DFT results

Hf2AgZn in P4mm by r2SCAN -> field gradient Vzz (Ag) -4.00 ×10²¹ V/m², field gradient's asymmetry (Ag) 0.00, field gradient Vzz (Zn) -1.56 ×10²¹ V/m², field gradient's asymmetry (Zn) 0.00, quadrupole coupling size (Zn) 4.61 MHz, highest NQR line (Zn) 1.38 MHz
Bi$_{3}$Ti$_{4}$ in I$\bar{4}$3d, cubic by r2SCAN -> field gradient Vzz (Ti) 0.20 ×10²¹ V/m², field gradient's asymmetry (Ti) 0.00, quadrupole coupling size (Ti) 1.17 MHz, highest NQR line (Ti) 0.250 MHz, field gradient Vzz (Bi) 5.09 ×10²¹ V/m², field gradient's asymmetry (Bi) 0.00
Sn$_{3}$Fe in I4$_{1}$/acd, tetragonal by r2SCAN -> field gradient Vzz (Fe) -2.79 ×10²¹ V/m², field gradient's asymmetry (Fe) 0.04
Be$_{2}$NaCs$_{3}$F$_{8}$ in P$\bar{3}$m1, trigonal by r2SCAN -> field gradient Vzz (Na) 0.27 ×10²¹ V/m², field gradient's asymmetry (Na) 0.00, quadrupole coupling size (Na) 0.691 MHz, highest NQR line (Na) 0.346 MHz, field gradient Vzz (Be) -0.147 ×10²¹ V/m², field gradient's asymmetry (Be) 0.00
GaIn$_{2}$Co$_{2}$ in Immm, orthorhombic by r2SCAN -> field gradient Vzz (Co) -2.49 ×10²¹ V/m², field gradient's asymmetry (Co) 0.69, quadrupole coupling size (Co) 25.3 MHz, highest NQR line (Co) 5.15 MHz, field gradient Vzz (In) 8.37 ×10²¹ V/m², field gradient's asymmetry (In) 0.53
Ca2Cu3ZnAl4 in P-4m2 by r2SCAN -> field gradient Vzz (Ca) 1.06 ×10²¹ V/m², field gradient's asymmetry (Ca) 0.21, quadrupole coupling size (Ca) 1.05 MHz, highest NQR line (Ca) 0.224 MHz, field gradient Vzz (Zn) -1.26 ×10²¹ V/m², field gradient's asymmetry (Zn) 0.00
RbSiAsS$_{4}$ in P2$_{1}$/m, monoclinic by r²SCAN+rVV10 -> field gradient Vzz (Rb) -2.70 ×10²¹ V/m², field gradient's asymmetry (Rb) 0.94, quadrupole coupling size (Rb) 8.73 MHz, highest NQR line (Rb) 4.97 MHz, field gradient Vzz (Si) -3.25 ×10²¹ V/m², field gradient's asymmetry (Si) 0.15
NaKCsI$_{3}$ in P2$_{1}$/m, monoclinic by r²SCAN+rVV10 -> field gradient Vzz (Cs) -3.54 ×10²¹ V/m², field gradient's asymmetry (Cs) 0.34, quadrupole coupling size (Cs) 0.294 MHz, highest NQR line (Cs) 0.062 MHz, field gradient Vzz (K) 0.79 ×10²¹ V/m², field gradient's asymmetry (K) 0.83
TlMgSbI6 in P312 by r²SCAN+rVV10 -> field gradient Vzz (Sb) -0.32 ×10²¹ V/m², field gradient's asymmetry (Sb) 0.00, quadrupole coupling size (Sb) 4.23 MHz, highest NQR line (Sb) 1.27 MHz, field gradient Vzz (I) 32.6 ×10²¹ V/m², field gradient's asymmetry (I) 0.95
SrLaPt2Zn2 in P-3m1 by r2SCAN -> field gradient Vzz (Sr) -4.27 ×10²¹ V/m², field gradient's asymmetry (Sr) 0.00, quadrupole coupling size (Sr) 31.5 MHz, highest NQR line (Sr) 5.25 MHz, field gradient Vzz (La) -4.34 ×10²¹ V/m², field gradient's asymmetry (La) 0.00
Na2In2SnSe6 in C2/m by r²SCAN+rVV10 -> field gradient Vzz (Na) -0.25 ×10²¹ V/m², field gradient's asymmetry (Na) 0.22, quadrupole coupling size (Na) 0.626 MHz, highest NQR line (Na) 0.315 MHz, field gradient Vzz (In) 1.69 ×10²¹ V/m², field gradient's asymmetry (In) 0.01
tetragonal Na3PS4 in P-421c by r2SCAN -> field gradient Vzz (P) 0.083 ×10²¹ V/m², field gradient's asymmetry (P) 0.00, field gradient Vzz (S) 19.5 ×10²¹ V/m², field gradient's asymmetry (S) 0.08, quadrupole coupling size (S) 32.7 MHz, highest NQR line (S) 16.4 MHz
Rh$_{3}$Ni in P4/mmm, tetragonal by r2SCAN -> field gradient Vzz (Ni) -2.83 ×10²¹ V/m², field gradient's asymmetry (Ni) 0.00, quadrupole coupling size (Ni) 11.1 MHz, highest NQR line (Ni) 5.54 MHz
PaLiNaBr$_{6}$ in P$\bar{3}$1c, trigonal by r²SCAN+rVV10 -> field gradient Vzz (Na) -0.023 ×10²¹ V/m², field gradient's asymmetry (Na) 0.00, quadrupole coupling size (Na) 0.058 MHz, highest NQR line (Na) 0.029 MHz, field gradient Vzz (Li) -0.009 ×10²¹ V/m², field gradient's asymmetry (Li) 0.00
ZnFeZr$_{4}$ in P4/mcc, tetragonal by r2SCAN -> field gradient Vzz (Zr) 6.68 ×10²¹ V/m², field gradient's asymmetry (Zr) 0.76, quadrupole coupling size (Zr) 28.4 MHz, highest NQR line (Zr) 7.82 MHz, field gradient Vzz (Fe) -3.20 ×10²¹ V/m², field gradient's asymmetry (Fe) 0.00
Pd2Cu3Au in Cmmm by r2SCAN -> field gradient Vzz (Pd) 1.95 ×10²¹ V/m², field gradient's asymmetry (Pd) 0.06, quadrupole coupling size (Pd) 31.2 MHz, highest NQR line (Pd) 9.35 MHz
Pd$_{2}$NiSb$_{4}$ in C2/m, monoclinic by r2SCAN -> field gradient Vzz (Ni) -2.57 ×10²¹ V/m², field gradient's asymmetry (Ni) 0.68, quadrupole coupling size (Ni) 10.1 MHz, highest NQR line (Ni) 5.42 MHz, field gradient Vzz (Pd) -2.65 ×10²¹ V/m², field gradient's asymmetry (Pd) 0.49
Y3CrAl3Ge2 in P-62m by r2SCAN -> field gradient Vzz (Al) -2.63 ×10²¹ V/m², field gradient's asymmetry (Al) 0.41, quadrupole coupling size (Al) 9.31 MHz, highest NQR line (Al) 2.71 MHz, field gradient Vzz (Ge) -8.03 ×10²¹ V/m², field gradient's asymmetry (Ge) 0.00
TlPbFeF6 in P3 by r²SCAN+U -> field gradient Vzz (Tl) -0.72 ×10²¹ V/m², field gradient's asymmetry (Tl) 0.00, field gradient Vzz (Pb) -9.02 ×10²¹ V/m², field gradient's asymmetry (Pb) 0.00, field gradient Vzz (Fe) 2.60 ×10²¹ V/m², field gradient's asymmetry (Fe) 0.00
Mn$_{2}$Sr$_{2}$P$_{2}$N in C2/m, monoclinic by r2SCAN -> field gradient Vzz (Sr) 1.96 ×10²¹ V/m², field gradient's asymmetry (Sr) 0.76, quadrupole coupling size (Sr) 14.5 MHz, highest NQR line (Sr) 2.30 MHz, field gradient Vzz (Mn) -5.32 ×10²¹ V/m², field gradient's asymmetry (Mn) 0.57
AlVIr$_{2}$ in P4/mmm, tetragonal by r2SCAN -> field gradient Vzz (V) 0.70 ×10²¹ V/m², field gradient's asymmetry (V) 0.35, quadrupole coupling size (V) 0.881 MHz, highest NQR line (V) 0.186 MHz, field gradient Vzz (Al) -0.49 ×10²¹ V/m², field gradient's asymmetry (Al) 0.02
SnMnSr$_{2}$O$_{6}$ in Fm$\bar{3}$m, cubic by r²SCAN+U -> field gradient Vzz (Sr) 0.00 ×10²¹ V/m², field gradient Vzz (Mn) -0.017 ×10²¹ V/m², field gradient's asymmetry (Mn) 0.00, quadrupole coupling size (Mn) 0.140 MHz, highest NQR line (Mn) 0.042 MHz, field gradient Vzz (Sn) 0.022 ×10²¹ V/m²
NbNaRb$_{2}$Te$_{4}$ in I$\bar{4}$2m, tetragonal by r²SCAN+rVV10 -> field gradient Vzz (Rb) -4.46 ×10²¹ V/m², field gradient's asymmetry (Rb) 0.99, quadrupole coupling size (Rb) 14.4 MHz, highest NQR line (Rb) 8.30 MHz, field gradient Vzz (Na) -0.79 ×10²¹ V/m², field gradient's asymmetry (Na) 0.00
GeTe2 in I-42d by r²SCAN+rVV10 -> field gradient Vzz (Ge) 1.14 ×10²¹ V/m², field gradient's asymmetry (Ge) 0.00, quadrupole coupling size (Ge) 5.38 MHz, highest NQR line (Ge) 0.897 MHz, field gradient Vzz (Te) -64.6 ×10²¹ V/m², field gradient's asymmetry (Te) 0.45
Sn$_{2}$Ni$_{2}$Y in I4/mmm, tetragonal by r2SCAN -> field gradient Vzz (Sn) 12.1 ×10²¹ V/m², field gradient's asymmetry (Sn) 0.00
Ni$_{10}$NbY in Pmmm, orthorhombic by r2SCAN -> field gradient Vzz (Y) 7.09 ×10²¹ V/m², field gradient's asymmetry (Y) 0.01, field gradient Vzz (Nb) 11.9 ×10²¹ V/m², field gradient's asymmetry (Nb) 0.14, quadrupole coupling size (Nb) 91.9 MHz, highest NQR line (Nb) 15.3 MHz
GaPt$_{5}$Fe$_{4}$ in P4/mmm, tetragonal by r2SCAN -> field gradient Vzz (Ga) -4.30 ×10²¹ V/m², field gradient's asymmetry (Ga) 0.00, quadrupole coupling size (Ga) 17.8 MHz, highest NQR line (Ga) 8.88 MHz
WRbSbO$_{6}$ in Ima2, orthorhombic by r2SCAN -> field gradient Vzz (Sb) -6.09 ×10²¹ V/m², field gradient's asymmetry (Sb) 0.31, quadrupole coupling size (Sb) 80.0 MHz, highest NQR line (Sb) 23.6 MHz
In2ZrS3 in P21/m by r²SCAN+rVV10 -> field gradient Vzz (Zr) 0.52 ×10²¹ V/m², field gradient's asymmetry (Zr) 0.80, quadrupole coupling size (Zr) 2.21 MHz, highest NQR line (Zr) 0.604 MHz
La3MgIr2 in Ibam by r2SCAN -> field gradient Vzz (Mg) -3.50 ×10²¹ V/m², field gradient's asymmetry (Mg) 0.09, quadrupole coupling size (Mg) 16.8 MHz, highest NQR line (Mg) 5.04 MHz
Sc3Co2In3 in P-62m by r2SCAN -> field gradient Vzz (Sc) 3.21 ×10²¹ V/m², field gradient's asymmetry (Sc) 0.22, quadrupole coupling size (Sc) 17.1 MHz, highest NQR line (Sc) 3.64 MHz, field gradient Vzz (Co) -3.81 ×10²¹ V/m², field gradient's asymmetry (Co) 0.44
ZnLiNa$_{2}$Br$_{5}$ in Cmc2$_{1}$, orthorhombic by r²SCAN+rVV10 -> field gradient Vzz (Li) 0.059 ×10²¹ V/m², field gradient's asymmetry (Li) 0.32, quadrupole coupling size (Li) 0.057 MHz, highest NQR line (Li) 0.029 MHz, field gradient Vzz (Zn) -1.90 ×10²¹ V/m², field gradient's asymmetry (Zn) 0.25